{"formula": "AlBa3Sb3", "sg": "Cmce", "xc": "DD-r2SCANH with spin-orbit coupling", "Eg^dir − Eg (DD-r2SCANH) [eV]": 0.00}
{"formula": "AlCuTe2", "sg": "I-42d", "xc": "DD-r2SCANH with spin-orbit coupling", "Eg^dir − Eg (DD-r2SCANH) [eV]": 0.03}
{"formula": "Al2Te6Zn3", "sg": "C2", "xc": "DD-r2SCANH with spin-orbit coupling", "Eg^dir − Eg (DD-r2SCANH) [eV]": 0.07}
{"formula": "O3-NaO2Sc", "xc": "DD-r2SCANH", "Eg^dir − Eg (DD-r2SCANH) [eV]": 0.73}
{"formula": "CaGe7P10", "sg": "P1", "xc": "DD-r2SCANH with spin-orbit coupling", "Eg^dir − Eg (DD-r2SCANH) [eV]": 0.14}
{"formula": "GeO4Si", "sg": "I-4", "xc": "DD-r2SCANH with spin-orbit coupling", "Eg^dir − Eg (DD-r2SCANH) [eV]": 0.09}
{"formula": "Ca2HgSe3", "sg": "Cc", "xc": "DD-r2SCANH with spin-orbit coupling", "Eg^dir − Eg (DD-r2SCANH) [eV]": 0.04}
{"formula": "HgZn3Te4", "sg": "Pmn21", "xc": "DD-r2SCANH with spin-orbit coupling", "Eg^dir − Eg (DD-r2SCANH) [eV]": 0.00}
{"formula": "Tl3AsO4", "sg": "P63", "xc": "DD-r2SCANH with spin-orbit coupling", "Eg^dir − Eg (DD-r2SCANH) [eV]": 0.27}
{"formula": "BiNbO4", "sg": "P-1", "xc": "DD-r2SCANH with spin-orbit coupling", "Eg^dir − Eg (DD-r2SCANH) [eV]": 0.01}
{"formula": "β-AgGaO2", "xc": "DD-r2SCANH with spin-orbit coupling", "Eg^dir − Eg (DD-r2SCANH) [eV]": 0.07}
{"formula": "Al2Te3", "sg": "Cc", "xc": "DD-r2SCANH with spin-orbit coupling", "Eg^dir − Eg (DD-r2SCANH) [eV]": 0.18}
{"formula": "imiterite (Ag2HgS2)", "sg": "P21/c", "xc": "DD-r2SCANH with spin-orbit coupling", "Eg^dir − Eg (DD-r2SCANH) [eV]": 0.00}
{"formula": "B2Ga4O9", "sg": "Pmn21", "xc": "DD-r2SCANH with spin-orbit coupling", "Eg^dir − Eg (DD-r2SCANH) [eV]": 0.05}
{"formula": "NaCdGeAs2", "sg": "P-1", "xc": "DD-r2SCANH with spin-orbit coupling", "Eg^dir − Eg (DD-r2SCANH) [eV]": 0.14}
{"formula": "AlCaO4Y", "sg": "Cmcm", "xc": "DD-r2SCANH with spin-orbit coupling", "Eg^dir − Eg (DD-r2SCANH) [eV]": 0.00}